First-principles data

Calculations on CdMgTeSe (P4/mmm, no. 123) with PET-OMat-S (machine-learned potential) yield a heat of formation of -0.65 eV/atom. With PET-OMat-S (machine-learned potential), we obtain for CrNaSe2 (R-3m, no. 166) a heat of formation of -0.81 eV/atom.